Calculated properties

According to r²SCAN+rVV10 with HSE06 band edges, LaCrO3(100) covered by tetragonal BaTiO3(110) has a valence band discontinuity ΔE$_v$ (positive if higher in BaTiO$_3$) of -0.78 eV and a conduction band discontinuity ΔE$_c$ (positive if higher in BaTiO$_3$) of -1.90 eV.
At the r²SCAN+rVV10 with dielectric-dependent hybrid r²SCAN band edges level, a film of cubic InSb(110) on tetragonal HgCdTe$_2$(112) [zincblende (110)], lattice match 3 (remark: not checked against measurements) shows a valence band discontinuity ΔE$_v$ (positive if higher in InSb) of 0.43 eV and a conduction band discontinuity ΔE$_c$ (positive if higher in InSb) of 0.00 eV.
At the r²SCAN+rVV10 level, K(110)/LaOCl(001) (remark: this method failed a lab check: a work of adhesion's change between two substrates) shows an ideal work of separation of 0.23 J/m2, a W$_{ad}$ (capped at 2γ_metal) of 0.23 J/m2 and an equilibrium wetting angle θ$_{eq}$ of 43 degrees.
According to r²SCAN with hybrid band edges, amorphous Hf$_{0.6}$Ga$_{0.4}$O$_{1.8}$/Si (remark: a learned potential made the glass; this method failed its lab check) has a conduction-edge offset (Hf$_{0.6}$Ga$_{0.4}$O$_{1.8}$ relative to Si) of 0.793 eV and a valence-edge offset (hole barrier) of 3.866 eV.